Task: estimate the LDA+SOC result for MgLaScCd in F-43m (+2% uniaxial strain along [100]).
Answer: DOS within ~0.2 eV of E_F 1.282 states/eV per atom and mean magnitude of the group velocity on the Fermi surface 2.239 10⁵ m/s

Q: What does HSE06+D3 give for MgOCl in C2/m, #12 (remark: without LO-TO splitting)?
A: The highest Γ-point phonon frequency is 1029 cm-1.

Q: What does HSEsol give for Ca6AgAuAl4 in I4/mmm, #139 (keeping the Ca6AgAuIn4 lattice)?
A: The calculated E_gap is 0.00 eV.

Q: What does GGA-PBEsol give for RuTi2 in I4/mmm, #139 (remark: without LO-TO splitting)?
A: The highest Γ-point phonon frequency is 336 cm-1.